{"formula": "Au3Pd2Ba", "sg": "#191", "xc": "r²SCAN", "dNN(Pd–Au) [Å]": 2.79, "dNN(Ba–Pd) [Å]": 3.26}
{"formula": "BaPt2Ge", "sg": "Pmmn", "xc": "r²SCAN", "formation energy per atom [eV/atom]": -0.79}
{"formula": "SnHgLi2Se4", "sg": "#121", "xc": "r²SCAN+rVV10", "effective mass of conduction electrons within the a–b plane [m_e]": 0.16, "electron effective mass me* along the c direction [m_e]": 0.21}
{"formula": "SnAl5Ba5", "sg": "#187", "xc": "r²SCAN", "CIELAB lightness L*": 75, "a* (CIELAB colour)": 3, "b* coordinate in CIELAB colour space": 1, "C* (CIELAB color)": 4}
{"formula": "Mg3Cu4", "sg": "I4/mmm", "xc": "r²SCAN", "copper 3d density of states at the Fermi energy per eV per copper atom": 0.072}
{"formula": "PuMgRbCl6", "sg": "#163", "xc": "r²SCAN+U", "depth of the opposite-spin VBM below the overall VBM [eV]": 1.90, "CBM offset between the two spin channels [eV]": 1.69}
{"formula": "Pt6PdNb2", "sg": "#12", "xc": "r²SCAN", "first-neighbor distance r(Pt–Pt) [Å]": 2.66, "dNN(Nb–Pt) [Å]": 2.71, "dNN(Nb–Pd) [Å]": 2.77}
{"formula": "IrCoTi2Li2Ge2", "sg": "#115", "xc": "HSE", "calculated smallest valence-to-conduction band separation at the same k-point [eV]": 2.04, "calculated Eg (with SOC) [eV]": 1.59, "calculated min. direct gap (incl. SOC) [eV]": 2.00}